{"compound": "bare Ir(111)", "system": "surface Ir atom (bonded to 9 Ir, and to C and Mg of the adsorbate; 0.1 Å above the adsorbate-free surface's top heavy atom) beside intact adsorbed MgCp2, coverage 0.98 per nm²", "method": "r²SCAN+rVV10", "remark": "partly dissociated, with a bond stretched by over 18%", "shortest Ir–Ir bond length [Å]": 2.73, "maximum Ir–Ir bond length [Å]": 2.78, "distance from surface Ir to the bonded C atom of the adsorbate [Å]": 2.20, "distance from surface Ir to the bonded Mg atom of the adsorbate [Å]": 3.21}